Computed values

We ran HSE06 on orthorhombic CoGe (001) in Pnma, #62 (film 9.1 angstroms in thickness) and found that its E$_{vac}$ − E$_{F}$ is 4.54 eV.